Computed values

Crystal	Symmetry	Case	Method	Remark	Result
NiPt2Si3Ti3	P3m1	-	HSE06	-	theoretical band gap 1.3 eV
TaW2S3Se3	Cm	-	HSEsol	-	density of states within about 0.2 eV of the Fermi level 0.236 states/eV per atom
Mo2Pt5Rh2	C2/m	(100) slab, 8.2 Å thick	r2SCAN+SOC	-	theoretical band gap 0.0 eV
Ag5Sn	R32	-	r2SCAN+SOC	doubtful: it includes the strain energy of another functional's geometry	energy of formation 0.0 eV/atom
BCaNPd	P4/nmm	-	PET-MAD-S 1.6 (machine-learned potential)	-	energy of formation -1.1 eV/atom
HfTaTi2Se8	Cm	-	r2SCAN+D3(BJ)	-	density of states within about 0.4 eV of the Fermi level 0.379 states/eV per atom
B2 NiMn	Pm-3m	Cu substituting for Mn, 1 in 16	r2SCAN+rVV10	-	density of states within about 0.4 eV of the Fermi level 0.444 states/eV per atom; spin polarisation near the Fermi level -29.19 %; net spin moment of the cell 71.36 μB; largest spin moment on one atom 3.804 μB
IrScTi	P-62m	(10-10) slab, 9.4 Å thick	HSE06	-	work function 3.3 eV
Ga4La3Y	P4/mmm	neutral carbon interstitial defect (C_i), supercell size: 32 atoms	LDA	-	density of states within about 0.4 eV of the Fermi level 0.622 states/eV per atom
Nb2TaW3	P4/mmm	(110) slab, 9.1 Å thick	LDA	-	work function 4.5 eV
AlCo3Si5	C2/c	(110) slab, 9.7 Å thick	PET-OMat-S (machine-learned potential)	-	surface energy 1.8 J/m2
Co3Cu	R-3m	(11-20) slab, 7.4 Å thick	HISS	doubtful: the cells may be in different spin or electronic states, so their differences needn't come from the stated change	density of states within about 0.2 eV of the Fermi level 0.168 states/eV per atom; spin polarisation near the Fermi level 46.42 %; largest spin moment on one atom 2.320 μB
Ge2LaPdZn	I-4m2	neutral vacant germanium site (Va_Ge), relative to the pure elements, supercell of 25 atoms	PBEsol	-	defect formation energy 1.8 eV
SZn	Cm	rhenium incorporated on the zinc sublattice (Re_Zn) (site 3 of 5), substitution level 1/15	PBEsol	-	lattice constant a 6.520 Å; lattice constant b 3.809 Å; lattice constant c 15.60 Å; mean distance from the doped site to its 4 nearest neighbours 2.282 Å; change in volume per atom 0.063 %
ordered K0.5Li0.5Br	Cmcm	neutral vacant bromine site (Va_Br) (4-fold site), supercell size: 32 atoms	MGGAC	-	net spin moment of the cell 1 μB; largest spin moment on one atom 0.008 μB
Ca4Pd3Sb8	P-4m2	Cd substituting for Pd (site 2 of 3), 1 in 6	r2SCAN	-	substitution energy 1.1 eV
AgAuPd	-	(100) slab, thickness: approx. 9 Å, indexing: ordered cell, substitution: Cd for outermost Ag	HSE06	-	work function 4.6 eV
Au4ScSr2YZn4	C2/m	-	SevenNet-l3i5 (machine-learned potential)	-	energy of formation -0.6 eV/atom
Al3Au4Sr2Zn	C222	-	EV93	-	density of states within about 0.4 eV of the Fermi level 0.487 states/eV per atom
Ge2Pt7V	I4/mmm	tungsten incorporated on the vanadium sublattice (W_V), substitution level 1/5	r2SCAN	-	density of states within about 0.4 eV of the Fermi level 0.472 states/eV per atom; spin polarisation near the Fermi level 25.68 %; net spin moment of the cell 7.209 μB; largest spin moment on one atom 1.776 μB
In5GaP5Sb	Pmm2	Se substituting for P (site 3 of 5), 1 in 20	r2SCAN	-	lattice constant a 4.204 Å; lattice constant b 4.230 Å; lattice constant c 17.87 Å; mean distance from the doped site to its 4 nearest neighbours 2.733 Å; change in volume per atom 1.187 %
Co2NiSi4Ti2	P-3m1	(11-20) slab, 3.8 Å thick	MACE-MPA-0 (machine-learned potential)	-	surface energy 1.6 J/m2
Al2S3	-	sheet	EV93	-	theoretical widest gap near the Fermi level 3.503 eV; theoretical gap between filled and empty levels 3.503 eV
Br10NiY6	P-1	tellurium incorporated on the bromine sublattice (Te_Br) (site 4 of 5), substitution level 1/20	PBEsol	doubtful	net spin moment of the cell 0.499 μB; largest spin moment on one atom 0.024 μB
Ir6MnTi5	Immm	-	PBEsol	-	density of states within about 0.4 eV of the Fermi level 0.602 states/eV per atom; spin polarisation near the Fermi level -5.77 %; largest spin moment on one atom 2.115 μB
RuTa8	I4/mmm	-	PBEsol	-	bulk modulus 222 GPa
BaMo3Se3	P6_3/m	-	r2SCAN	-	volume 23 Å³/atom
Sn7Ge7Si2	P3m1	Pb substituting for Ge (site 3 of 7), 1 in 21	SOGGA	doubtful: it includes the strain energy of another functional's geometry	substitution energy 0.7 eV
CoSnTi	P6_3/mmc	(11-20) slab, 8.8 Å thick	HSE06	-	work function 4.7 eV
HfN	P6_3/mmc	(10-10) slab, 8.1 Å thick	vdW-DF-cx	-	density of states within about 0.2 eV of the Fermi level 0.330 states/eV per atom
Cs2O6PdTe	P-3m1	neutral vacant cesium site (Va_Cs), relative to the pure elements, supercell of 30 atoms	PET-OMat-S (machine-learned potential)	-	defect formation energy 4.2 eV
Ba4LaRu3O12	R-3m	Ir substituting for Ru (site 1 of 2), 1 in 6	PBEsol	not the ground state	density of states within about 0.4 eV of the Fermi level 0.413 states/eV per atom; spin polarisation near the Fermi level -29.66 %; net spin moment of the cell 8.766 μB; largest spin moment on one atom 1.015 μB